Computed values

* tetragonal AuCo2Hf2(100) in P4/mbm, 10.4 Å thick layer: PET-OMat-S (machine-learned potential) specific surface energy 1.76 J/m²
* tetragonal SnV7(100) in I4/mmm, 10.6 Å thick layer: LDA (remark: doubtful: it includes the strain energy of another functional's geometry) specific surface energy 2.50 J/m²
* Ba2ZnBi2 in Cmc21, (100) surface, 7.3 Å film: PBEsol specific surface energy 0.59 J/m²
* orthorhombic NiHfSc(001) in Pnma, 3.8 Å thick layer: PBEsol specific surface energy 1.71 J/m²
* In2PSb in C2, (100) surface, 4.4 Å film: r2SCAN+D3(BJ)-ATM+SOC (remark: doubtful: it includes the strain energy of another functional's geometry) specific surface energy 0.53 J/m²
* tetragonal FeSi2(001) in P4/mmm, 5.1 Å thick layer: r2SCAN+rVV10 specific surface energy 2.51 J/m²
* ZnO in R3m, (11-20) surface, 9.7 Å film: PET-MAD-S 1.6 (machine-learned potential) specific surface energy 1.17 J/m²
* orthorhombic Mo6NbTa5(001) in Immm, 13.5 Å thick layer: r2SCAN+SOC (remark: doubtful: it includes the strain energy of another functional's geometry) specific surface energy 2.93 J/m²
* tetragonal AlRh5Ti4(101) in P4/mmm, 8.6 Å thick layer: HSE06 (remark: doubtful: it includes the strain energy of another functional's geometry) specific surface energy 2.35 J/m²
* orthorhombic AlAu(100) in Pnma, 9.3 Å thick layer: HSE06 (remark: doubtful: it includes the strain energy of another functional's geometry) specific surface energy 1.24 J/m²
* tetragonal Ag3AsS4(100) in I-42m, 11.3 Å thick layer: PBEsol specific surface energy 0.36 J/m²
* tetragonal InPt4(100) in I4/m, 9.4 Å thick layer: r2SCAN specific surface energy 1.65 J/m²
* monoclinic Ni5Pt2Fe2(001) in C2/m, 12.5 Å thick layer: HSE06 (remark: doubtful: it includes the strain energy of another functional's geometry) specific surface energy 1.51 J/m²
* rhombohedral CuSrBaGe(11-20) in R3m, 4.3 Å thick layer: HSE06 (remark: doubtful: it includes the strain energy of another functional's geometry) specific surface energy 0.55 J/m²
* tetragonal Ta8Ti(110) in I4/mmm, 13.9 Å thick layer: r2SCAN+SOC (remark: doubtful: it includes the strain energy of another functional's geometry) specific surface energy 2.58 J/m²
* tetragonal InIrO4(110) in I41md, 7.0 Å thick layer: MACE-MPA-0 (machine-learned potential) specific surface energy 0.91 J/m²